r2SCAN run on rhombohedral Nb6Tc7Al (space group R-3), (10-10) face finished: surface energy = 2.93 J m-2